Simulation summary

PBE predicts that orthorhombic Al2 Mo1 in Cmmm has a density of states within about 0.4 eV of the Fermi energy of 0.663 states/eV per atom.

rSCAN predicts that a neutral Al vacancy defect in theta-Al₂Cu in I4/mcm (24-atom cell) has a density of states within about 0.4 eV of the Fermi energy of 0.349 states/eV per atom.

vdW-DF-C09 gives an Al atom occupying a Sn lattice site (next to 3 S and 3 Se) in trigonal S2 Se1 Sn2 Te1 in P3m1 (1 in 8) a density of states within about 0.4 eV of the Fermi energy of 0.301 states/eV per atom.

PBE gives a Zn atom occupying a Ga lattice site in A15 Mo₃Ga in Pm-3n (12.5% Zn) a density of states within about 0.4 eV of the Fermi energy of 0.459 states/eV per atom.

PBEsol gives a neutral Nb-on-W antisite in monoclinic Nb1 Ta1 W2 in P2/m (32-atom cell) a density of states within about 0.4 eV of the Fermi energy of 0.694 states/eV per atom.

optB88-vdW predicts that hexagonal Ge3 Hf5 in P6₃/mcm has a density of states within about 0.4 eV of the Fermi energy of 0.525 states/eV per atom.

AM05 predicts that L12 PtAu3 in Pm-3m (remark: doubtful) has a density of states within about 0.4 eV of the Fermi energy of 0.468 states/eV per atom.

PBEsol predicts that Br substituting for Se in PdSbSe in P213 (1 in 8) has a density of states within about 0.4 eV of the Fermi energy of 0.375 states/eV per atom.

PBEsol predicts that a Br atom occupying a Se lattice site (next to 1 Hf and 2 Nb) in a sheet of Hf1 Nb1 Se4 (12.5% Br) (remark: doubtful: the cells may differ in a second way, such as a distortion that only some of them made, so their differences needn't come from the stated change) has a density of states within about 0.4 eV of the Fermi energy of 0.410 states/eV per atom.

PBE+D3(BJ) predicts that a neutral Mo vacancy (site 1 of 2) in Mo2Ta2S7Se in P3m1 (36-atom cell) has a density of states within about 0.4 eV of the Fermi energy of 0.395 states/eV per atom.

revTPSS predicts that tetragonal Pt₂Si has a density of states within about 0.4 eV of the Fermi energy of 0.266 states/eV per atom.

rVV10 predicts that PtMo3Te2Se6 in Pm has a density of states within about 0.4 eV of the Fermi energy of 0.322 states/eV per atom.

LDA predicts that a neutral Si-on-Co antisite in tetragonal Co1 Ni1 Si4 in P4/mmm (under -1% of biaxial strain in the (001) plane, 24-atom cell) has a density of states within about 0.4 eV of the Fermi energy of 0.267 states/eV per atom.

r2SCAN gives hexagonal Mo1 Ru3 in P6₃/mmc a density of states within about 0.4 eV of the Fermi energy of 0.905 states/eV per atom.

r2SCAN predicts that a neutral Y-on-Pt antisite in tetragonal Ga3 Pt1 Y1 in I-4m2 (25-atom cell) has a density of states within about 0.4 eV of the Fermi energy of 0.338 states/eV per atom.

r2SCAN gives a Ti atom occupying a Ta lattice site in tetragonal C2 Nb1 Ta1 in P4/mmm (12.5% Ti) a density of states within about 0.4 eV of the Fermi energy of 0.322 states/eV per atom.

PBEsol gives triclinic Ge1 Pd5 Pt1 Si2 in P1 a density of states within about 0.4 eV of the Fermi energy of 0.227 states/eV per atom.

PBE predicts that tetragonal Ba2 O6 Sb1 V1 in P4/mmm has a density of states within about 0.4 eV of the Fermi energy of 0.296 states/eV per atom, a spin polarization around the Fermi energy of 78.34 % and a largest atomic spin magnetic moment of 1.115 μ_B.

PBEsol predicts that tetragonal C2 V1 Zr1 in P4/mmm (under +1.5% of biaxial strain in the (001) plane) has a density of states within about 0.4 eV of the Fermi energy of 0.455 states/eV per atom.

PBE+D3(BJ) predicts that a neutral Ta vacancy defect in trigonal S1 Se3 Ta1 W1 in P3m1 (24-atom cell) has a density of states within about 0.4 eV of the Fermi energy of 0.298 states/eV per atom.

PBEsol predicts that a neutral P-on-N antisite in rhombohedral Ga2 N1 P1 in R3m (28-atom cell) (remark: doubtful) has a density of states within about 0.4 eV of the Fermi energy of 0.052 states/eV per atom.

r2SCAN+SOC predicts that a Hf atom occupying a Ti lattice site in tetragonal Au1 Cu1 Si4 Ti2 in P-4m2 (1 in 8) has a density of states within about 0.4 eV of the Fermi energy of 0.410 states/eV per atom.

PBE predicts that a neutral Pt-on-Te antisite in rhombohedral Pt1 Te1 in R-3m (28-atom cell) has a density of states within about 0.4 eV of the Fermi energy of 0.483 states/eV per atom.

optB88-vdW predicts that monoclinic C1 N2 Zr3 in P2₁/m has a density of states within about 0.4 eV of the Fermi energy of 0.289 states/eV per atom.

PBEsol predicts that a neutral N vacancy defect (next to 6 Mo) in hexagonal Mo3 N4 Nb1 in P-6m2 (32-atom cell) has a density of states within about 0.4 eV of the Fermi energy of 0.355 states/eV per atom.

r2SCAN gives Hf4ZrC5 in R-3m a density of states within about 0.4 eV of the Fermi energy of 0.130 states/eV per atom.

LDA predicts that a neutral Si vacancy (site 2 of 4) in PbGeSi4 in P3m1 (24-atom cell) has a density of states within about 0.4 eV of the Fermi energy of 0.234 states/eV per atom.

PBE predicts that a Cu atom occupying a Ni lattice site in tetragonal Fe1 Mn1 Ni2 in P4/mmm (25% Cu) (remark: doubtful) has a density of states within about 0.4 eV of the Fermi energy of 0.903 states/eV per atom, a spin polarization around the Fermi energy of -35.37 % and a total magnetic moment per cell of 14.29 μ_B.

PBEsol gives a Cd atom occupying an In lattice site in rhombohedral Ga1 In1 Te2 in R-3m (1 in 13) a density of states within about 0.4 eV of the Fermi energy of 0.387 states/eV per atom.

PBEsol predicts that a Nb atom occupying a W lattice site in tetragonal Mo1 Ta1 W1 in I4mm (11.1% Nb) has a density of states within about 0.4 eV of the Fermi energy of 0.484 states/eV per atom.

r2SCAN+D3(BJ) gives a Te atom occupying an As lattice site (next to 3 Mg and 1 Sn) in rhombohedral As2 Mg1 Sn1 in R3m (1 in 14) a density of states within about 0.4 eV of the Fermi energy of 0.119 states/eV per atom.

PBEsol gives a neutral N vacancy in InGaNAs in P3m1 (36-atom cell) a density of states within about 0.4 eV of the Fermi energy of 0.245 states/eV per atom.